[HSE06+rVV10 on r2SCAN+rVV10 geometries] one In adatom on 2% biaxially tensile-strained free-standing monolayer 1H-MoS2 with two S vacancies, one on each face, as near as they can be (remark: the same calculation in r2SCAN+rVV10 missed its lab check): E_ads at the most favorable site, referenced to the isolated atom, positive for binding = 2.94 eV, transition-state energy for penetration relative to the free atom = -0.60 eV, energy at the most stable site relative to an adatom on the pristine sheet = -1.10 eV, transition-state energy of through-layer migration, adatom on the pristine layer as reference = 1.24 eV
[r²SCAN] cubic molybdenum (Im-3m, cubic), substitutional-interstitial Cl-H pair (Cl on the Mo site), supercell with 108 lattice sites (remark: not checked against measurements): binding energy of the lowest-energy configuration found (positive = attractive) = 0.663 eV
[PBEsol on rescaled r2SCAN geometries] Ru (P63/mmc), Si-O pair (Si on Ru's site and interstitial O), 96-site supercell, 2.94 Å apart, sharing 3 host neighbours, O beside 4 Ru (remark: not checked against measurements): binding energy (positive for attraction) = -0.202 eV